When Ni4 O5 Zn1 (Immm, #71) is calculated with DFT-PBE (remark: doubtful), the density of states within about 0.2 eV of the Fermi level is 0.309 states/eV per atom and the spin polarisation near the Fermi level is 8.13 %. We ran TPSS on ordered Sn0.5Si1.5GeC (Pmm2, #25) (uniaxially strained by +1.5% along [010]) and found that its density of states within about 0.2 eV of the Fermi level is 0.211 states/eV per atom. We ran DFT (r2SCAN) on Ag3Zn3CdSn (Pmm2) (remark: doubtful) and found that its density of states within about 0.2 eV of the Fermi level is 0.264 states/eV per atom. When Co1 Ir1 Ru1 W1 (Pmmm, #47) (in the NbRuIrCo lattice) is calculated with DFT (LDA), the density of states within about 0.2 eV of the Fermi level is 0.533 states/eV per atom, the mean Fermi velocity is 4.732 10⁵ m/s and the largest spin moment on one atom is 0.000 μB. We ran DFT (LDA) on Al1 C1 N1 Zr1 (P4/mmm, #123) (biaxially strained by +0.75% in the (001) plane) and found that its density of states within about 0.2 eV of the Fermi level is 0.252 states/eV per atom. When Al2 Ni1 (P-3m1, #164) (uniaxially strained by -0.8% along [0001]) is calculated with rev-vdW-DF2, the density of states within about 0.2 eV of the Fermi level is 0.421 states/eV per atom. When Au4SnSiSb4 (Amm2) is calculated with DFT-PBE (remark: doubtful), the density of states within about 0.2 eV of the Fermi level is 0.515 states/eV per atom. When Au1 Cd1 (P63/mmc, #194) is calculated with PBE+D3(BJ), the density of states within about 0.2 eV of the Fermi level is 0.265 states/eV per atom and the mean Fermi velocity is 11.23 10⁵ m/s.